Relaxed structures from a DFT study of Sb on Al's site at the Al core of the 30° Shockley partial in AlSb (F-43m)

They can include metastable forms and reference structures, such as a clean host or a free molecule. Learned potentials proposed many of the starting structures, and made any amorphous part.

The defect in the dipole's cell (Al287Sb289, charge -2), relaxed in r2SCAN:
576
Lattice="23.3494 -21.4254 1.0394 22.1577 21.4254 -0.9375 0 0 17.4789" pbc="T T T"
Sb 13.605 10.25 -0.385
Al 16.147 11.13 -0.256
Al 31.296 11.137 -0.342
Sb 18.726 6.68 -0.202
Sb 26.305 6.668 -0.167
Al 21.254 7.563 -0.165
Al 28.818 7.558 -0.229
Sb 21.228 10.238 -0.187
Sb 28.788 10.228 -0.242
Al 23.753 11.127 -0.182
Sb 16.176 13.813 -0.233
Al 18.716 14.697 -0.16
Al 26.28 14.697 -0.18
Sb 23.863 3.104 -0.072
Al 18.793 4.005 -0.127
Al 26.374 3.994 -0.092
Sb 23.759 13.802 -0.149
Sb 18.783 17.375 -0.076
Sb 26.312 17.369 -0.096
Al 16.561 0.445 0.043
Al 21.323 18.28 -0.047
Sb 14.106 -0.497 0.119
Sb 28.861 -0.497 0.133
Al 24.001 0.431 0.061
Al 31.321 0.38 0.065
Sb 26.701 -4.045 0.245
Al 14.135 -3.179 0.284
Al 29.221 -3.145 0.291
Sb 31.899 -7.566 0.447
Al 11.688 -6.867 0.473
Sb 11.704 -4.241 0.49
Sb 34.432 -3.909 0.461
Sb 9.138 -7.635 0.638
Al 34.428 -6.608 0.555
Al 6.665 -3.137 0.787
Al 36.997 -3.072 0.904
Sb 6.733 -0.456 1.026
Sb 44.868 -0.463 1.144
Al 4.279 0.471 1.055
Al 42.384 0.451 1.203
Sb 37.15 -0.404 1.321
Sb 4.619 3.134 1.328
Al 7.201 3.976 1.444
Sb 7.246 6.666 1.523
Al 37.56 4.08 1.593
Sb 37.61 6.738 1.633
Al 9.794 7.536 1.721
Sb 12.441 3.059 1.843
Sb 35.06 3.225 1.786
Al 32.586 7.575 1.762
Sb 32.572 10.241 1.803
Al 12.339 11.169 1.779
Sb 14.908 6.677 1.881
Sb 30.081 6.676 1.949
Sb 17.427 10.243 1.94
Al 14.965 3.993 1.966
Al 30.133 4.003 2.032
Sb 22.525 6.674 2.029
Al 17.442 7.564 1.969
Al 25.044 7.561 2.018
Sb 25.012 10.234 1.999
Al 19.96 11.128 1.996
Al 27.531 11.123 1.951
Sb 19.976 13.805 2.026
Sb 27.528 13.791 1.986
Al 22.505 14.697 2.045
Sb 10.449 -0.691 2.123
Sb 20.077 3.114 2.081
Sb 27.626 3.106 2.108
Al 22.593 4 2.101
Sb 22.556 17.372 2.128
Al 25.081 18.282 2.11
Sb 32.664 -0.46 2.221
Al 20.265 0.444 2.242
Al 22.926 -17.389 2.347
Sb 17.78 -0.46 2.257
Sb 25.211 -0.47 2.293
Al 12.844 0.427 2.264
Al 27.694 0.435 2.303
Sb 20.403 -18.295 2.371
Sb 22.992 -14.713 2.432
Sb 22.908 -4.024 2.391
Al 17.884 -3.134 2.39
Al 25.425 -3.139 2.411
Al 17.967 -13.809 2.485
Al 25.524 -13.826 2.456
Sb 17.969 -11.141 2.517
Sb 25.542 -11.149 2.488
Al 20.486 -10.253 2.476
Sb 20.458 -7.582 2.463
Sb 28.061 -7.594 2.522
Al 15.428 -6.723 2.521
Al 22.976 -6.697 2.457
Sb 15.393 -4.053 2.468
Sb 30.54 -4.02 2.515
Al 12.943 -10.335 2.63
Al 28.079 -10.272 2.553
Sb 12.946 -7.688 2.648
Al 30.592 -6.695 2.607
Al 10.431 -3.318 2.646
Al 33.064 -3.078 2.584
Al 35.007 0.694 2.618
Sb 33.163 -11.187 2.708
Sb 35.706 -7.557 2.764
Al 7.883 -6.739 2.841
Sb 7.894 -4.081 2.927
Al 38.256 -6.702 2.98
Sb 38.316 -4.021 3.057
Al 40.88 -3.143 3.155
Sb 3.04 -0.461 3.211
Al 8.178 0.374 3.192
Al 0.57 0.461 3.264
Sb 41.135 -0.471 3.364
Al 38.638 0.402 3.444
Sb 8.521 3.037 3.612
Sb 38.802 3.101 3.714
Al 36.359 7.615 3.841
Sb 11.077 6.603 3.93
Al 11.093 3.889 3.978
Al 33.849 4.174 3.975
Sb 33.822 6.813 3.972
Al 13.605 7.549 4.043
Sb 13.609 10.248 3.987
Al 31.308 11.136 4.008
Al 28.823 7.574 4.137
Sb 28.794 10.242 4.126
Al 16.149 11.132 4.113
Sb 16.174 13.816 4.134
Sb 16.27 3.114 4.188
Sb 31.409 3.107 4.204
Al 18.792 4.006 4.247
Sb 18.727 6.681 4.17
Sb 26.309 6.677 4.205
Al 21.254 7.565 4.206
Sb 21.23 10.24 4.183
Al 23.755 11.129 4.188
Sb 23.765 13.803 4.218
Al 18.714 14.697 4.213
Al 26.287 14.702 4.185
Sb 23.859 3.111 4.305
Al 26.368 4.004 4.281
Sb 18.777 17.374 4.299
Sb 26.333 17.373 4.261
Al 21.315 18.281 4.327
Al 16.499 0.445 4.411
Al 31.507 0.413 4.438
Sb 24.171 -18.288 4.523
Sb 14.027 -0.475 4.493
Sb 21.496 -0.455 4.459
Sb 29.003 -0.459 4.481
Al 23.987 0.439 4.466
Al 19.146 -17.394 4.568
Al 26.716 -17.389 4.557
Sb 26.787 -14.711 4.643
Al 21.733 -13.821 4.624
Al 19.198 -6.69 4.65
Sb 19.139 -4.019 4.588
Sb 26.717 -4.025 4.617
Al 14.114 -3.153 4.635
Al 21.645 -3.126 4.568
Sb 19.212 -14.716 4.653
Al 29.337 -13.85 4.74
Sb 29.363 -11.159 4.75
Sb 21.747 -11.144 4.66
Al 16.713 -10.252 4.714
Al 24.273 -10.257 4.669
Sb 16.69 -7.586 4.709
Sb 24.251 -7.581 4.652
Al 26.781 -6.7 4.691
Al 29.242 -3.123 4.668
Sb 14.207 -11.158 4.813
Sb 31.911 -7.561 4.814
Al 11.673 -6.785 4.822
Sb 11.659 -4.14 4.837
Sb 34.472 -3.906 4.819
Al 31.9 -10.259 4.87
Al 34.444 -6.613 4.916
Sb 9.145 -7.628 4.995
Al 6.689 -3.122 5.148
Al 37.063 -3.105 5.248
Al 35.106 0.704 5.237
Sb 6.808 -0.449 5.348
Al 4.34 0.461 5.376
Sb 44.835 -0.461 5.536
Al 42.35 0.453 5.584
Sb 37.441 -0.472 5.661
Sb 4.64 3.127 5.685
Al 7.233 3.936 5.803
Al 37.609 4.09 5.917
Sb 7.26 6.64 5.883
Sb 37.63 6.749 5.999
Sb 35.12 3.239 6.091
Al 9.801 7.531 6.083
Al 12.34 11.172 6.148
Sb 10.3 -0.622 6.175
Sb 12.439 3.041 6.223
Al 32.566 7.655 6.175
Sb 32.561 10.306 6.195
Al 14.95 3.99 6.339
Sb 14.906 6.677 6.253
Sb 30.082 6.692 6.317
Al 17.439 7.565 6.339
Sb 17.428 10.244 6.309
Al 27.536 11.131 6.323
Al 30.137 4.017 6.367
Sb 22.526 6.68 6.401
Al 25.046 7.567 6.389
Sb 25.016 10.24 6.37
Al 19.961 11.128 6.365
Sb 19.982 13.804 6.394
Sb 27.533 13.799 6.354
Al 22.512 14.699 6.411
Sb 20.075 3.12 6.457
Sb 27.636 3.112 6.469
Al 22.592 4.006 6.477
Sb 22.571 17.373 6.49
Al 25.099 18.285 6.467
Sb 17.741 -0.449 6.626
Sb 32.978 -0.376 6.568
Al 12.67 0.374 6.637
Al 20.232 0.449 6.621
Sb 20.395 -18.293 6.734
Al 22.92 -17.386 6.715
Sb 25.271 -0.457 6.659
Al 27.775 0.44 6.654
Sb 22.994 -14.709 6.801
Al 25.526 -13.816 6.826
Sb 20.465 -7.57 6.84
Al 22.984 -6.686 6.831
Sb 15.367 -4.023 6.834
Sb 22.919 -4.013 6.768
Al 17.863 -3.121 6.76
Al 25.439 -3.128 6.785
Al 17.981 -13.794 6.852
Sb 17.977 -11.126 6.892
Sb 25.551 -11.137 6.856
Al 28.088 -10.256 6.919
Al 20.494 -10.242 6.85
Sb 28.082 -7.573 6.888
Al 15.417 -6.692 6.891
Sb 30.587 -3.984 6.879
Al 33.12 -3.034 6.931
Al 12.934 -10.277 7.004
Sb 12.923 -7.625 7.009
Al 30.617 -6.669 6.973
Al 10.395 -3.129 6.994
Sb 33.166 -11.19 7.076
Sb 35.708 -7.552 7.137
Al 7.888 -6.722 7.203
Sb 7.906 -4.067 7.291
Al 38.261 -6.708 7.357
Sb 38.321 -4.028 7.443
Al 40.881 -3.139 7.533
Sb 3.096 -0.459 7.544
Al 8.271 0.339 7.586
Al 0.627 0.462 7.605
Sb 41.126 -0.464 7.768
Al 38.647 0.48 7.847
Sb 8.519 3.026 7.998
Sb 38.81 3.154 8.084
Al 36.364 7.632 8.199
Al 11.08 3.896 8.339
Al 33.844 4.111 8.267
Sb 11.078 6.609 8.3
Sb 33.845 6.77 8.318
Al 13.603 7.558 8.413
Sb 13.608 10.258 8.361
Al 31.296 11.173 8.394
Sb 18.724 6.685 8.541
Al 28.824 7.57 8.512
Sb 28.794 10.242 8.498
Al 16.151 11.131 8.485
Sb 16.182 13.813 8.507
Sb 16.26 3.116 8.558
Sb 31.392 3.146 8.558
Al 18.78 4.009 8.618
Sb 26.31 6.678 8.576
Al 21.251 7.569 8.577
Sb 21.23 10.244 8.556
Al 23.755 11.134 8.559
Sb 23.765 13.808 8.591
Al 18.723 14.697 8.581
Al 26.287 14.707 8.553
Sb 26.33 17.379 8.633
Al 31.643 0.487 8.732
Sb 23.869 3.111 8.673
Al 26.382 4.004 8.651
Sb 18.796 17.373 8.664
Al 21.338 18.281 8.693
Sb 21.492 -0.447 8.825
Sb 29.126 -0.438 8.816
Al 16.447 0.444 8.779
Al 24.003 0.438 8.824
Sb 24.188 -18.286 8.879
Al 19.167 -17.382 8.939
Al 26.731 -17.389 8.91
Al 21.636 -3.119 8.937
Sb 13.971 -0.46 8.855
Sb 19.225 -14.705 9.021
Sb 26.795 -14.71 9.005
Al 21.746 -13.813 8.995
Sb 21.761 -11.137 9.029
Al 24.286 -10.247 9.038
Sb 24.269 -7.571 9.019
Al 19.19 -6.679 9.02
Sb 19.124 -4.007 8.959
Sb 26.748 -4.007 8.982
Al 14.086 -3.128 9.011
Al 29.279 -3.108 9.034
Al 29.345 -13.848 9.09
Sb 29.367 -11.156 9.112
Al 16.708 -10.237 9.083
Sb 16.676 -7.569 9.078
Al 26.799 -6.684 9.058
Sb 14.194 -11.13 9.182
Al 31.903 -10.255 9.235
Sb 31.913 -7.555 9.185
Al 11.655 -6.72 9.189
Sb 11.615 -4.072 9.182
Sb 34.462 -3.898 9.195
Al 34.444 -6.606 9.29
Sb 9.138 -7.599 9.37
Al 6.689 -3.125 9.512
Al 37.042 -3.103 9.617
Sb 6.801 -0.448 9.707
Al 4.333 0.462 9.747
Sb 44.932 -0.468 9.891
Al 42.46 0.455 9.918
Sb 37.336 -0.44 9.973
Sb 4.632 3.131 10.053
Al 7.216 3.969 10.15
Sb 7.253 6.665 10.247
Al 37.611 4.112 10.296
Sb 37.639 6.765 10.359
Al 9.799 7.539 10.449
Sb 35.081 3.358 10.454
Al 32.58 7.638 10.522
Al 12.338 11.186 10.522
Sb 12.431 3.05 10.59
Sb 14.905 6.68 10.622
Sb 32.565 10.296 10.554
Sb 10.28 -0.588 10.665
Al 14.941 3.994 10.707
Sb 30.094 6.684 10.688
Al 17.437 7.568 10.711
Sb 17.427 10.248 10.684
Sb 25.014 10.237 10.739
Al 19.961 11.134 10.738
Al 27.532 11.13 10.692
Sb 27.529 13.798 10.724
Sb 20.065 3.115 10.822
Sb 27.656 3.111 10.837
Al 22.586 4 10.84
Al 30.163 4.006 10.775
Sb 22.521 6.675 10.769
Al 25.042 7.564 10.758
Sb 19.981 13.812 10.771
Al 22.513 14.706 10.786
Al 25.106 18.29 10.845
Sb 22.573 17.381 10.873
Sb 25.318 -0.453 10.999
Sb 17.684 -0.444 11.007
Sb 32.832 -0.384 10.999
Al 12.653 0.389 11.026
Al 20.195 0.443 10.985
Al 27.836 0.439 10.994
Al 35.235 0.804 11.022
Sb 20.431 -18.291 11.091
Al 22.948 -17.384 11.078
Sb 22.928 -4.009 11.125
Al 17.842 -3.115 11.133
Al 25.45 -3.125 11.145
Sb 23.007 -14.708 11.169
Al 17.992 -13.786 11.218
Al 25.537 -13.817 11.193
Sb 25.557 -11.138 11.226
Al 20.501 -10.238 11.214
Sb 20.471 -7.567 11.199
Al 22.991 -6.682 11.194
Sb 15.341 -4.011 11.209
Sb 17.983 -11.12 11.252
Al 28.092 -10.254 11.284
Sb 28.085 -7.571 11.258
Al 15.401 -6.681 11.266
Al 30.618 -6.665 11.347
Sb 30.587 -3.98 11.259
Al 33.121 -3.036 11.326
Sb 33.166 -11.181 11.447
Al 12.923 -10.24 11.377
Sb 12.891 -7.571 11.391
Al 10.375 -3.104 11.371
Sb 35.703 -7.532 11.518
Al 7.883 -6.726 11.58
Al 38.262 -6.702 11.72
Sb 7.903 -4.074 11.658
Sb 38.327 -4.022 11.8
Al 40.895 -3.139 11.892
Al 8.21 0.41 11.902
Sb 3.123 -0.452 11.954
Al 0.628 0.455 12.021
Sb 41.228 -0.473 12.071
Al 38.758 0.44 12.098
Sb 8.486 3.074 12.357
Sb 38.843 3.115 12.419
Al 36.37 7.625 12.561
Al 11.062 3.901 12.693
Al 33.833 4.183 12.669
Sb 11.072 6.613 12.672
Sb 33.832 6.821 12.708
Sb 13.607 10.254 12.728
Al 13.601 7.553 12.781
Al 31.309 11.144 12.769
Sb 16.248 3.107 12.927
Sb 18.719 6.675 12.91
Sb 26.313 6.674 12.939
Al 21.247 7.561 12.946
Al 28.827 7.573 12.877
Sb 21.228 10.238 12.924
Sb 28.795 10.243 12.866
Al 16.146 11.139 12.857
Al 23.754 11.13 12.928
Sb 16.171 13.826 12.883
Al 26.291 14.704 12.926
Sb 23.866 3.108 13.032
Sb 31.417 3.095 12.957
Al 18.776 3.998 12.988
Al 26.377 3.999 13.01
Sb 23.767 13.806 12.96
Al 18.713 14.705 12.956
Sb 18.773 17.384 13.048
Sb 26.34 17.379 13.01
Al 21.317 18.286 13.069
Sb 21.509 -0.454 13.156
Sb 29.08 -0.444 13.214
Al 16.389 0.437 13.186
Al 24.013 0.435 13.153
Sb 24.182 -18.289 13.261
Al 19.184 -17.387 13.288
Al 26.726 -17.394 13.283
Sb 19.132 -4.015 13.311
Sb 26.735 -4.019 13.349
Al 21.642 -3.125 13.294
Sb 13.875 -0.468 13.288
Al 31.611 0.401 13.294
Sb 19.231 -14.71 13.383
Sb 26.794 -14.713 13.38
Al 21.749 -13.816 13.361
Sb 21.758 -11.14 13.395
Al 24.283 -10.252 13.406
Al 16.714 -10.245 13.445
Sb 16.684 -7.579 13.432
Sb 24.262 -7.577 13.386
Al 19.196 -6.686 13.38
Al 26.791 -6.694 13.428
Al 14.075 -3.134 13.404
Al 29.26 -3.112 13.413
Al 29.339 -13.835 13.458
Sb 14.204 -11.143 13.527
Sb 29.366 -11.146 13.482
Al 31.904 -10.245 13.605
Sb 31.914 -7.544 13.561
Al 11.625 -6.673 13.594
Sb 11.569 -3.993 13.602
Sb 34.439 -3.842 13.613
Sb 9.133 -7.618 13.746
Al 34.439 -6.566 13.67
Sb 35.253 0.62 13.706
Al 6.71 -3.149 13.884
Al 37.055 -3.122 13.988
Sb 6.92 -0.471 14.079
Al 4.424 0.454 14.141
Sb 37.716 -0.511 14.336
Sb 44.84 -0.456 14.283
Al 42.341 0.453 14.342
Sb 4.639 3.131 14.427
Al 7.202 4.005 14.517
Al 37.673 4.082 14.631
Sb 7.248 6.689 14.619
Sb 37.638 6.739 14.72
Sb 35.169 3.26 14.76
Al 9.798 7.546 14.819
Al 32.576 7.608 14.934
Sb 32.566 10.268 14.942
Al 12.337 11.182 14.886
Sb 12.39 3.035 14.966
Sb 14.893 6.659 14.993
Sb 17.422 10.237 15.049
Al 14.931 3.968 15.079
Al 30.132 4.005 15.121
Sb 22.525 6.672 15.136
Sb 30.078 6.68 15.056
Al 17.429 7.554 15.079
Al 25.045 7.558 15.124
Sb 25.011 10.23 15.108
Al 19.957 11.125 15.105
Al 27.53 11.118 15.063
Sb 19.979 13.803 15.134
Sb 27.52 13.786 15.1
Sb 20.077 3.112 15.187
Sb 27.628 3.104 15.203
Al 22.595 3.997 15.207
Al 22.51 14.699 15.152
Sb 22.569 17.376 15.234
Al 25.098 18.288 15.212
Sb 17.757 -0.46 15.331
Al 20.25 0.441 15.327
Sb 25.252 -0.467 15.361
Al 27.748 0.429 15.352
Sb 20.392 -18.293 15.477
Al 22.923 -17.394 15.456
Sb 22.993 -14.717 15.541
Sb 22.915 -4.021 15.492
Al 17.868 -3.131 15.492
Al 25.434 -3.138 15.511
Al 12.643 0.401 15.527
Al 17.991 -13.801 15.583
Al 25.524 -13.827 15.563
Sb 25.544 -11.15 15.595
Sb 17.978 -11.135 15.619
Al 20.495 -10.248 15.582
Sb 20.463 -7.578 15.566
Sb 28.065 -7.593 15.63
Al 15.42 -6.713 15.626
Al 22.982 -6.693 15.562
Sb 15.372 -4.044 15.561
Sb 30.56 -4.007 15.627
Sb 32.841 -0.331 15.586
Al 12.932 -10.296 15.726
Al 28.079 -10.27 15.657
Sb 12.92 -7.639 15.716
Al 30.592 -6.681 15.719
Al 33.043 -2.958 15.734
Sb 33.165 -11.178 15.816
Sb 35.699 -7.542 15.879
Al 10.384 -3.262 15.915
Al 7.877 -6.756 15.956
Al 38.249 -6.695 16.103
Sb 7.872 -4.1 16.058
Sb 38.297 -4.011 16.207
Al 40.86 -3.133 16.28
Sb 3.113 -0.454 16.291
Al 0.625 0.457 16.356
Al 8.009 0.456 16.367
Sb 41.049 -0.45 16.524
Sb 10.385 -0.669 16.614
Al 38.554 0.508 16.699
Sb 8.463 3.099 16.726
Sb 38.791 3.171 16.849
Al 36.347 7.566 16.929
Al 33.819 3.907 17.049
Sb 11.065 6.616 17.043
Sb 33.849 6.617 17.046
Al 11.058 3.908 17.082
Al 13.6 7.55 17.151
Sb 16.272 3.107 17.292
Sb 31.319 3.065 17.317
Sb 21.501 -0.459 17.537
Sb 24.178 -18.29 17.629
Al 19.162 -17.388 17.687
Al 26.722 -17.394 17.656
Sb 26.788 -14.716 17.748
Al 21.735 -13.823 17.734
Sb 19.134 -4.027 17.683
Al 21.642 -3.131 17.666
Sb 19.213 -14.713 17.764
Al 29.334 -13.845 17.841
Sb 21.746 -11.149 17.767
Al 16.701 -10.276 17.815
Al 24.272 -10.265 17.777
Sb 16.681 -7.605 17.805
Sb 24.244 -7.592 17.758
Al 19.191 -6.7 17.751
Al 26.771 -6.715 17.798
Sb 14.19 -11.191 17.894
Sb 29.358 -11.158 17.858
Al 31.896 -10.26 17.978
